DFT results

According to r2SCAN, SiOS in Pm, monoclinic has an E_form of -1.85 eV atom⁻¹.